DFT results

an isolated pair of neutral Sr atoms (lowest electronic state found, head-on collision, by centre-of-mass energy) was studied in scalar-relativistic MP2 (remark: not checked against measurements), where its minimum interatomic separation R_min in a collision at 1 eV equals 3.270 angstrom, its minimum interatomic separation R_min in a collision at 3 eV equals 2.649 angstrom, its minimum interatomic separation R_min in a collision at 10 eV equals 1.964 angstrom, its minimum interatomic separation R_min in a collision at 30 eV equals 1.572 angstrom, its minimum interatomic separation R_min in a collision at 100 eV equals 1.205 angstrom and its minimum interatomic separation R_min in a collision at 300 eV equals 0.907 angstrom.

Within DFT-r2SCAN, an O atom (bonded to 1 In and 2 Zn at 1.92 to 2.01 Å) in amorphous In-Ga-Zn-O (In:Ga:Zn = 1:3:2) (melt-quench model no. 1, without defects) (remark: such values missed their lab check; a learned potential made the glass) is found to have a ¹⁷O quadrupolar coupling constant C_Q of 5.28 MHz and an asymmetry parameter of the nuclear quadrupole interaction of 0.59.

Pca2₁ HfO₂ with 12.5% Sn on the cation sites (0 GPa, Hf₂₈Sn₄O₆₄ quasirandom supercell, single configuration, single domain, 1-axis on the long axis, 3-axis on the polarization vector as defined from cubic fluorite) was studied in DFT-PBEsol (remark: not checked against measurements), where its stiffness coefficient C11 equals 322 GPa, its stiffness coefficient C22 equals 385 GPa, its stiffness coefficient C33 equals 372 GPa, its stiffness coefficient C23 equals 121 GPa, its stiffness coefficient C13 equals 84 GPa and its stiffness coefficient C12 equals 128 GPa.

The etch step (*O)2SiF2 + NH3(g) → (*O)SiF2(NH2) + *OH (NH3 breaking the Si-O back bond) on hydroxylated α-quartz SiO₂(0001) (9.7 geminal silanols/nm²) (in-plane cell area of 1.44 nm²) was studied in r2SCAN+rVV10, where its Si-N distance at the transition state (a bond that the reaction forms) equals 1.79 Å, its O-H distance at the transition state (a bond that the reaction forms) equals 1.84 Å, its scissile N–H bond length in the transition structure equals 1.03 angstrom and its scissile Si–O bond length in the transition structure equals 2.72 angstrom.

The reaction GeH4(g) → GeH3* + H* (dissociative adsorption) at the two atoms of one dimer (bare Ge and bare Ge) on clean 2×1 surface of pseudomorphic Ge₀.₈₇₅Sn₀.₁₂₅(001) with the Ge in-plane lattice parameter (in-plane strain −1.9%) (surface supercell of 2.56 nm²) was studied in HSE06-D3(BJ)//r2SCAN+rVV10 (remark: r2SCAN+rVV10 missed its lab check on barriers; one random arrangement of the alloy), where its activation energy from the adsorbed state equals 0.71 eV, its saddle-point energy relative to the separated reactants equals 0.23 eV, its reverse reaction barrier equals 1.93 eV and its maximum uphill energy along the reaction pathway, from any state to any later one equals 0.71 eV.

Within rev-vdW-DF2, Ga in place of one Mo atom 2.4 Å below the Si-terminated hexagonal MoSi2(10-11) surface (remark: metastable, as a structure with a displaced host atom lies lower) is found to have a height of Ga relative to the top atomic plane of the clean surface of -2.41 angstrom, an off-site displacement of Ga of 0.26 angstrom, a nearest-neighbor Ga–Si distance of 2.56 angstrom, a nearest-neighbor Ga–Mo distance of 2.97 angstrom, a Bader charge on Ga of 0.17 e and a largest atomic displacement in the host lattice of 0.40 angstrom.

Within PBE0-D3(BJ)//ωB97X-D3(BJ), the reaction TaS(g) → Ta(g) + S(g) (remark: not checked against measurements; includes a large, rough spin-orbit shift; a ground state's spin is unsure; an atom's spin-orbit lowering may be too small) is found to have a D_0 of 5.44 eV.

Within r2SCAN ΔSCF on r2SCAN+rVV10 geometries, a surface Cu atom (bonded to H and 9 Cu, and to Si of the adsorbate; 0.1 Å above the adsorbate-free surface's top heavy atom) beside intact adsorbed Si2H6 on bare Cu(111) (coverage 1.14 per nm²) (remark: its lab check passed, but had no case like this; partly dissociated, with a bond stretched by over 18%; at best metastable, as a reacted form is lower) is found to have a Cu 2p3/2 BE (vs. EF, one-point calibration to experiment) of 933.00 eV, a Cu 2p3/2 BE shift from the substrate signal of 0.20 eV, a ΔBE_initial(Cu 2p3/2) vs. substrate peak of 0.19 eV and a Cu 2p3/2 final-state shift vs. the substrate line of 0.01 eV.

Within B2GP-PLYP-D3(BJ)//ωB97X-D3(BJ), the gas-phase dissociative ionization e⁻ + ZnMeBr → ZnBr⁺ + CH3 + 2 e⁻ (remark: not checked against measurements) is found to have a 0 K thermochemical threshold energy of 11.74 eV.

B2 RhGa [Pm-3m] was studied in PBEsol + Boltzmann transport with electron-phonon scattering (remark: the same calculation in r2SCAN missed its lab check on Hall coefficients for a constant mean free path), where its ordinary Hall coefficient for ωcτ ≪ 1 at 295 K (RH < 0 for electrons) equals 0.978 ×10⁻¹⁰ m³/C and its phonon-limited Hall mobility μH at 295 K equals 8.6 cm²/(V s).

An O atom (bonded to 1 In, 1 Ga and 1 Zn; to 2 In, 1 Ga and 1 Zn without the defect; 3.29 Å from the defect) at an O vacancy (charge +2; the missing O was bonded to 2 In and 2 Zn; nearest metals Zn at 1.9 Å, Zn at 2.3 Å, In at 2.3 Å, In at 3.0 Å and Zn at 3.3 Å) in a-InGaZnO₄ (low density, 4.75 g/cc) was studied in DFT-r2SCAN (remark: such values missed their lab check; a learned potential made the glass; the structure isn't a minimum in HSE06; includes a lasting rearrangement of the glass; the sign means little, as η is near 1), where its ¹⁷O quadrupolar coupling constant C_Q equals -4.50 MHz and its asymmetry parameter of the nuclear quadrupole interaction equals 0.97.

Within optB88-vdW on rev-vdW-DF2 geometries, an ordered monolayer of the silanetriol C12H28O3Si (O-H* + R-Si(OH)3 → O-Si(OH)2R* + H2O, R = dodecyl) on hydroxylated α-Al₂O₃(0001) slab with 15.3 bridging OH per nm² of surface (grafting density 3.41 molecules/nm², 2 per simulation cell) (remark: not checked against measurements; the silanes aren't cross-linked) is found to have a grafting energy per molecule from the vapour onto the ungrafted surface (favourable when negative) of -1.83 eV.

The reaction Si-O + HCl → Si-Cl + H-O of one molecule with one Si-O bond in porous OSG low-k dielectric (SiCOH) with Si:CH3 = 3:2 (represented by Si₂₇C₁₈O₄₅H₅₄) (one bond chosen as representative, 1.62 Å long, coordination 3 O + 1 C at the attacked Si and 2 Si at the leaving O, angle at that O 150°) was studied in PBE0-D3(BJ) on r2SCAN+rVV10 geometries (remark: the same calculation in r2SCAN+rVV10 missed its lab check on reaction energies; the glass is a bond-switching model), where its net reaction energy E_rxn (reference: molecule in vacuum and empty glass matrix, negative values favorable) equals 0.39 eV.

Ru(acac)2 + H → Ru(acac) + H(acac) (all species adsorbed on Ru(10-15)) (Hacac: acetylacetone (enol), acac: acetylacetonate) was studied in optB88-vdW//rev-vdW-DF2 (remark: this method puts whole depositions too far uphill), where its ΔE of reaction with adsorbates at infinite separation equals 0.08 eV.

diffusion of the Co self-interstitial along the coincidence interface of Si-terminated CoSi2(111) with Ru(0001) (matched at 7:13 surface cells, rotated by 5.2°, Ru strained by 2% and 2%) was studied in RPBE (remark: the same calculation in r2SCAN missed its lab check; an idealized interface), where its ΔEm ([-101]) equals 2.25 eV, its ΔEm ([1-21]) equals 2.25 eV, its minimum migration barrier over directions, relative to the bulk value equals -0.08 eV and its migration barrier in the easiest direction minus the bulk's, plus the segregation energy equals -0.47 eV.

Within HSE06-D3(BJ)//r2SCAN+rVV10 with a ωB97M-V cluster correction, the etch step (*Ge)2(*SiH)GeH + I(g) → (*Ge)2(*SiH)Ge• + HI(g) (I• taking H) on Si0.5Ge0.5(100)-(2×1), with one H on each dimer atom (1.22 nm² cell) (remark: not checked against measurements; one random arrangement of the alloy; without the halogen atom's spin-orbit coupling) is found to have a ΔEr from isolated reactants to desorbed products of -0.08 eV.

Within r2SCAN+rVV10 with PBEsol's Born charges and ε∞, a rutile (100) TiO₂/ZrO₂ SL (2 and 1 cation planes in turn, stress-free, space group Pnn2, the ideal rutile cell's axes, single domain at 0 K and fixed strain) (remark: this method missed its lab check; the rutile cell can't hold a distortion that may lower it; the cell is polar, so this may be a frozen ferroelectric's response; undoped rutile TiO2 comes out much too soft) is found to have a mean static dielectric constant ε0 of 61.8, a cross-plane static dielectric constant κ of 59.0, a zero-frequency relative permittivity along a of 59.0, a static dielectric tensor component εbb of 65.9 and a static dielectric tensor component εcc of 60.5.

Within rev-vdW-DF2, S at the Cu(111)/h-BN interface (coherent, 2 BN layers) (area per solute 0.66 nm², supercell with 1:1 surface cells, rotation angle 0°, in-plane strains in BN of 0.7% and 0.7%) (remark: the same calculation in r2SCAN missed its lab check; an idealized interface, with no sites tried inside the BN) is found to have an effect of solute on work of separation, per solute atom, Rice-Wang (positive = cohesion-enhancing, negative = embrittling), Cu-side fracture surface carrying the solute of -0.57 eV.

Within r2SCAN on HSE06 geometries, H at an interstitial site paired with H at an interstitial site in rutile (titanium dioxide) (charge 0, spin 1, about C1 symmetry, nucleus: O with 3 Ti at 1.87 to 2.03 Å, 5.85 Å from the atom with the most spin) is found to have an atomic spin population (Voronoi partitioning) of 0.010 electrons.

the gas-phase pre-insertion complex of InCl₃ and SiCl₂ leading to In(SiCl₃)Cl₂ (2S+1 = 1) was studied in ωB97M-V//ωB97X-D3(BJ) (remark: not checked against measurements), where its enthalpy minus the summed enthalpies of the isolated reactants, all at 298 K equals -76.8 kJ/mol.

Cd₃In intermetallic [Pm-3m, #221] (r²SCAN geometry) was studied in r2SCAN + spin-orbit coupling + Boltzmann transport with a constant mean free path (remark: the same calculation in r2SCAN missed its lab check; the lattice has imaginary phonons at 295 K in one or more functionals), where its ordinary Hall coefficient for ωcτ ≪ 1 at 295 K (RH < 0 for electrons) equals -0.206 ×10⁻¹⁰ m³/C.

Within PBEsol (partly with r2SCAN force constants) + T-matrix and Boltzmann transport, a Ge substitutional in carbon [Fd-3m, #227] (charge state 0, defect concentration 1×10²⁰ cm⁻³, T = 300 K, within the RTA) (remark: the same calculation in r2SCAN missed its lab check) is found to have a cut-off frequency below which phonon modes account for 50% of the lattice heat conduction of 7.2 THz and a phonon mean free path at 50% cumulative thermal conductivity of 190 nm.

Within r2SCAN-D4//ωB97X-D3(BJ), gaseous MoCpMe⁻ (doublet, anion of: (cyclopentadienyl)(methyl)molybdenum) is found to have an electronic energy of the sextet relative to the doublet of -0.01 eV and a quartet–doublet electronic energy gap (EQ − ED) of 0.28 eV.

Within RPBE//rev-vdW-DF2, CCHCHCHCC(ads) → CHCHCHC(ads) + C2(ads) on Al₃Ti(110) with Al termination (remark: the barrier may be too low, as DFT didn't follow the whole path) is found to have an energy barrier for the surface reaction from the adsorbed initial state of 0.99 eV.

Within r2SCAN+rVV10, a surface Si atom (bonded to H and 2 Si, and to Sn of the adsorbate; 0.1 Å above the adsorbate-free surface's top heavy atom) beside reacted Sn(NMe2)4 (split into C6H18N3Sn (on Si) and C2H6N (on Si)) on H/Si(100)-(2×1) (1 ML, one H per dimer atom) (surface concentration Γ = 0.85 nm⁻²) (remark: other products may be lower) is found to have a bonded Si–H distance of 1.50 angstrom, a d_Si-Si of 2.36 angstrom and a surface–adsorbate Si–Sn bond length of 2.62 angstrom.

Within r2SCAN on HSE06 geometries, substitutional Al on the In site in c-indium oxide (charge +1, spin 1/2, on the In site with 6 O at a mean 2.19 Å, about C2 symmetry, nucleus: In with 6 O at 2.12 to 2.34 Å, 2.34 Å from the atom with the most spin, mean of 2 alike) (remark: the isotropic part lacks core polarization) is found to have an isotropic hyperfine coupling constant a_iso for ¹¹⁵In of -36.6 MHz and a ¹¹⁵In anisotropic HF coupling A_aniso (A∥ = A_iso + 2A_aniso) of -1.62 MHz.

Within PBEsol (partly with r2SCAN force constants) + T-matrix and Boltzmann transport, substitutional Be on the Ga site in monoclinic gallium oxide (tetrahedrally coordinated Ga site, charge state -1, free-carrier scattering neglected, defect concentration 1 × 10²⁰ cm⁻³) (remark: the same calculation in r2SCAN missed its lab check on dopants that give free carriers; the defect's scattering is probably a little low; the change in the bonds probably reaches beyond the atoms calculated) is found to have an average inverse phonon lifetime due to defects at 1.5 THz of 0.58 ns⁻¹, an average inverse phonon lifetime due to defects at 2 THz of 2.7 ns⁻¹, an average inverse phonon lifetime due to defects at 3 THz of 11 ns⁻¹, an average inverse phonon lifetime due to defects at 4 THz of 43 ns⁻¹ and an average inverse phonon lifetime due to defects at 6 THz of 83 ns⁻¹.

PCl₃ on clean Rh(111) (coverage 1.01 per nm², reacted: split into P (on Rh) and 3 × Cl (on Rh), 3 P-Cl bonds opened) was studied in vdW-DF2 (remark: the same calculation in r2SCAN+rVV10 missed its lab check; other products may be lower), where its energy of reactive adsorption from the gas phase, negative for exothermic adsorption equals -4.07 eV.

Within r2SCAN+rVV10, one Co atom on free-standing pristine monolayer h-BN, at 2% biaxial tension (remark: not checked against measurements; assumes that the spin changes freely) is found to have a penetration barrier through the sheet from the landing site of 5.15 eV.

the aqueous conversion of [CoCl3(OH)(H2O)2]⁻ (octahedral, singlet) to [CoCl3(OH)(H2O)]⁻ (trigonal bipyramidal, quintet) (balanced by liquid water) was studied in ωB97M-V/SMD//B3LYP-D4 with no outer waters (remark: not checked against measurements; a closed shell was kept, though an open one is lower), where its change in standard Gibbs free energy at 25 °C equals -25.0 kJ/mol.

the gas-phase dissociation SiH3(NiPr2) → SiH2(NiPr2) + H was studied in ωB97M-V//ωB97X-D3(BJ) (remark: not checked against measurements), where its D_0 equals 3.80 eV.

Within HSE06 on r2SCAN+rVV10 geometries, rocksalt-structured AlN with substitutional Sc at a cation fraction of 41.7% (0 GPa, Al₂₈Sc₂₀N₄₈ quasirandom supercell, single configuration) (remark: the same calculation in r2SCAN+rVV10 missed its lab check) is found to have an energy relative to the wurtzite phase of 52.1 meV per formula unit.